With HSE03, we obtain for an isolated sheet of 3R-MoSSe (R3m) (layer count 2) (remark: doubtful) an electron affinity of 3.5 eV.